DFT results

Task: estimate the r2SCAN+rVV10 result for LiInTeSe (I212121).
Answer: Te 5p-band center vs. VBM (occupied states) -1.44 eV, 4p orbital population per Se atom (occupied states) 4.8 and Se 4p-band center vs. VBM (occupied states) -1.85 eV